Calculated properties

crystal, system, theory, remark, result
Zn-containing (21-31) twin boundary (TB) in HCP Ru, "substituting for Ru, 3.21 solute atoms per nm²", r2SCAN + Landauer transport, this method missed its lab check on pure metals' clean boundaries; may not be converged, solute contribution to the specific grain boundary resistance 0.117 fΩ m²; RA 0.885 fΩ m²; mean reflection coefficient for electrons 57.3 %; ballistic Landauer conductance per unit area 0.6472 ×10¹⁵ S/m²
Ni at the Σ13 (431)[-111] symmetric tilt grain boundary in bcc Mo, "substituting for Mo, 0.99 solute atoms per nm²", PBEsol + Landauer transport, the same calculation in r2SCAN missed its lab check on pure metals' clean boundaries; may not be converged, solute contribution to the specific grain boundary resistance 0.051 fΩ m²; RA 0.822 fΩ m²; mean reflection coefficient for electrons 50.2 %; ballistic Landauer conductance per unit area 0.6112 ×10¹⁵ S/m²
Cl-doped Σ9 (114)[1-10] symmetric tilt grain boundary in fcc Rh, "substituting for Rh, 0.82 solute atoms per nm²", r2SCAN + Landauer transport, this method missed its lab check on pure metals' clean boundaries; may not be converged, solute contribution to the specific grain boundary resistance 0.058 fΩ m²; RA 0.468 fΩ m²; mean reflection coefficient for electrons 52.6 %; ballistic Landauer conductance per unit area 1.125 ×10¹⁵ S/m²
"W bicrystal (bcc) with C interstitial at its asymmetric Σ27 (1 -4 1)/(-11 -4 5) boundary, 35.4°", "site ranked 26 of 77 from the most stable by a learned potential, 0.78 solute atoms per nm²", LAK + Landauer transport, the same calculation in r2SCAN missed its lab check on pure metals' clean boundaries, solute contribution to the specific grain boundary resistance 0.093 fΩ m²; RA 1.75 fΩ m²; mean reflection coefficient for electrons arriving from the (1 -4 1) grain 57.5 %; mean reflection coefficient for electrons arriving from the (-11 -4 5) grain 55.9 %; ballistic Landauer conductance per unit area 0.3243 ×10¹⁵ S/m²
H-doped Σ9 (221)[1-10] symmetric tilt grain boundary in fcc Ir, "interstitial, 1.13 solute atoms per nm²", PBEsol + Landauer transport, the same calculation in r2SCAN missed its lab check on pure metals' clean boundaries; may not be converged, solute contribution to the specific grain boundary resistance 0.013 fΩ m²; RA 0.623 fΩ m²; mean reflection coefficient for electrons 55.2 %; ballistic Landauer conductance per unit area 0.8855 ×10¹⁵ S/m²
substitutional P on the Ru site at the Σ7(321)[-111] symmetric tilt grain boundary in CsCl-type RuAl, 1.0 solute atoms per nm², LAK + Landauer transport, the same calculation in r2SCAN missed its lab check on pure metals' clean boundaries; may not be converged, solute contribution to the specific grain boundary resistance 0.23 fΩ m²; RA 1.41 fΩ m²; mean reflection coefficient for electrons 65.9 %; ballistic Landauer conductance per unit area 0.4658 ×10¹⁵ S/m²
W at the Σ17 (410)[001] symmetric tilt grain boundary in fcc Cu, "substituting for Cu, 1.26 solute atoms per nm²", LAK + Landauer transport, the same calculation in r2SCAN missed its lab check on pure metals' clean boundaries; may not be converged, solute contribution to the specific grain boundary resistance 0.273 fΩ m²; RA 0.406 fΩ m²; mean reflection coefficient for electrons 31.5 %; ballistic Landauer conductance per unit area 0.7759 ×10¹⁵ S/m²
F at the Σ11 (113)[1-10] symmetric tilt grain boundary in fcc Al, "substituting for Al, 7.56 solute atoms per nm²", r2SCAN + Landauer transport, this method missed its lab check on pure metals' clean boundaries; the solute changed the boundary's structure; may not be converged, solute contribution to the specific grain boundary resistance 0.568 fΩ m²; RA 0.914 fΩ m²; mean reflection coefficient for electrons 56.8 %; ballistic Landauer conductance per unit area 0.6211 ×10¹⁵ S/m²
NiSi (MnP-type) (111) twin GB with B interstitials, 2.63 solute atoms per nm², PBEsol + Landauer transport, the same calculation in r2SCAN missed its lab check on pure metals' clean boundaries; may not be converged, solute contribution to the specific grain boundary resistance 0.12 fΩ m²; RA 1.59 fΩ m²; mean reflection coefficient for electrons 49.6 %; ballistic Landauer conductance per unit area 0.3129 ×10¹⁵ S/m²
substitutional Co on the Ni site at the Σ7(321)[-111] symmetric tilt grain boundary in CsCl-type NiAl, 1.09 solute atoms per nm², PBEsol + Landauer transport, the same calculation in r2SCAN missed its lab check on pure metals' clean boundaries; what a magnetic solute adds depends strongly on the functional; the functionals differ on the solute's moment; may not be converged; its magnetic state is unsure, solute contribution to the specific grain boundary resistance 0.064 fΩ m²; RA 0.773 fΩ m²; mean reflection coefficient for electrons 44.8 %; ballistic Landauer conductance per unit area 0.5790 ×10¹⁵ S/m²
Mn substituting for Al at the Σ11 (113)[1-10] symmetric tilt grain boundary in L12 Al3Sc, 1.81 solute atoms per nm², r2SCAN + Landauer transport, this method missed its lab check on pure metals' clean boundaries; the functionals differ widely on the added resistance; what a magnetic solute adds depends strongly on the functional; may not be converged, solute contribution to the specific grain boundary resistance -0.18 fΩ m²; RA 1.56 fΩ m²; mean reflection coefficient for electrons 47.1 %; ballistic Landauer conductance per unit area 0.3025 ×10¹⁵ S/m²